DFT results

Crystal, Space group, System, Method, Remark, Result
Ta4Cr3RuN4, I4mm, -, PET-OMat-S (machine-learned potential), -, vt (polycrystal) 3.310 km/s; θD from the mean sound velocity 488.1 K
LaCoNiGa5, Imm2, -, r2SCAN+rVV10, -, mean atomic volume 16.6 A^3/atom
Sr2NaLaIr, P4/mmm, on the lattice of Sr2CaLaIr, DFT-r2SCAN, -, mean density of states in a window of roughly ±0.2 eV centred on EF 0.583 states/eV per atom; direction-averaged Drude plasma frequency 2.912 eV; Drude ħω_p (ab-plane component) 2.910 eV; Drude ħω_p (c-axis component) 2.917 eV; ρ × λ (directional average) 29.30 10⁻¹⁶ Ω m²; (ρλ)_ab 28.92 10⁻¹⁶ Ω m²
Zn2NH, R-3m, -, PET-OMAD-S (machine-learned potential), -, lowest optical-branch frequency at the BZ center (negative for an imaginary mode) -391.7 cm-1
HfTi2N2, Immm, -, DFT-r2SCAN, without LO-TO splitting, highest-frequency Γ mode without LO–TO splitting 603 cm-1
PdCd3, Fmmm, -, DFT-PBEsol, -, mean atomic volume 18.0 A^3/atom
Sn2GeSi, Pmm2, under uniaxial strain of -2.25% in the [010] direction, DFT-PBEsol, -, mean atomic volume 27.4 A^3/atom
TiTa2Si2C5, P3m1, -, r2SCAN-L, -, mean atomic volume 12.4 A^3/atom
SrGeSeO6, P312, -, DFT-r2SCAN, doubtful, harmonic mean of the directional hole effective masses 4.798 m0
BaAl2Te2Se2, Pnc2, -, DFT-r2SCAN, -, ρ 4.382 g/cm^3; mean nearest-neighbour distance 2.622 Å; lattice parameter along the a axis 6.440 Å; b-axis length 8.472 Å; cell parameter along the c axis 8.396 Å; average Ba-site bond length (8 nearest neighbors) 3.550 Å
NH4At, Imm2, +2% biaxial strain in the (001) plane, N12, without LO-TO splitting, highest-frequency Γ mode without LO–TO splitting 3399 cm-1
Li2AlRhO4, P2/m, -, DFT-PBEsol, -, electron band mass 1.05 m0